PBE run on Ti2HfN3(001) surface (Immm, orthorhombic), 18.5 Å thick finished: density of states within about 0.2 eV of the Fermi level = 0.427 states/eV per atom